First-principles data

Crystal, Symmetry, Functional, Calculated excess of the least direct gap over the band gap in LAK [eV]
LiSbTe2, R-3m, LAK, 0.11
CrOF, P-3, LAK, 0.05